Computed values

- Ba2CoB2O6 (C2/m, #12): r²SCAN+U hole mass (along b) 2.3 m_e, hole mass (at 13° from a) 7.5 m_e, hole mass (at 13° from the normal to the ab plane) 35 m_e
- Al9CrO18B2 (P1, #1): HSE06 calculated least direct gap 5.60 eV
- PaGaCl5 (C2/c, #15): r²SCAN+rVV10 volume 31.5 Å³/atom
- Mg2AgGa2Al2 (C2/m): r2SCAN width of hyperbolic range 0.00 eV, mean interband ε2 from 800 to 2500 nm 46
- CoInGa2 (Cmcm): r2SCAN calculated band gap 0.00 eV
- NiSbF (Pmmn): r2SCAN shear modulus 38.0 GPa, Young's modulus 101 GPa, Poisson ratio 0.33, density 7.52 g/cm³, hydrostatic bulk modulus 97.8 GPa, universal anisotropy index 6.4
- VMg2O4 (I4_1/amd, #141): r²SCAN+U elastic constant (C11) 299 GPa, elastic constant (C12) 85.9 GPa, elastic constant (C13) 115 GPa, elastic constant (C33) 296 GPa, elastic constant (C44) 99.1 GPa, elastic constant (C66) 7.2 GPa
- C12H12N2 (P-1, #2): r²SCAN+rVV10 energy above hull 158 meV/atom, cohesive energy 5.03 eV/atom, density 1.30 g/cm³